Computed values

When La3Ru7 (space group P321) is calculated with r²SCAN, the volume is 20.1 Å³ per atom.
We ran r²SCAN on Mn3Ni (space group P-4m2) and found that its volume is 13.0 Å³ per atom.
We ran r²SCAN on Mg2Pd6Pt (space group P4_2/mnm) and found that its volume is 15.2 Å³ per atom.
When GeTa2Te6 (space group P-1) is calculated with r2SCAN+rVV10, the volume is 28.6 Å³ per atom.
When CoPd3S (space group R-3c) is calculated with r²SCAN, the volume is 14.1 Å³ per atom.
When InHfPSe6 (space group P-1) is calculated with r2SCAN+rVV10, the volume is 25.3 Å³ per atom.
When W4B (space group I-4m2) is calculated with r²SCAN, the volume is 13.7 Å³ per atom.
When HfTa2N4H2 (space group P-3m1) is calculated with PBEsol, the volume is 9.7 Å³ per atom.